DFT results

Within PBEsol on r2SCAN geometries, substitutional Mg on the Ru site in amorphous Ru72B28 (averaged over sites) (remark: not checked against measurements; a learned potential made the glass; only 1 site gave a value; sites were chosen for an easy hop of the host's atom) is found to have a migration barrier into a neighboring Ru vacancy of 0.24 eV.
Within RPBE on r2SCAN geometries, substitutional V on the Ru site in amorphous Ru46W28N26 (averaged over sites) (remark: not checked against measurements; a learned potential made the glass; other atoms move most in some hops; some hops don't start from their lowest state; only 2 sites gave a value; sites were chosen for an easy hop of the host's atom) is found to have a migration barrier into a neighboring Ru vacancy of 0.35 eV.
substitutional Ti on the Ru site in amorphous Ru46W28N26 (averaged over sites) was studied in RPBE on r2SCAN geometries (remark: not checked against measurements; a learned potential made the glass; other atoms move most in some hops; some hops don't start from their lowest state; only 2 sites gave a value; sites were chosen for an easy hop of the host's atom), where its migration barrier into a neighboring Ru vacancy equals 0.13 eV.
substitutional Be on the Ru site in amorphous Ru70Ta30 (averaged over sites) was studied in PBEsol on r2SCAN geometries (remark: not checked against measurements; a learned potential made the glass; sites were chosen for an easy hop of the host's atom), where its migration barrier into a neighboring Ru vacancy equals 0.37 eV.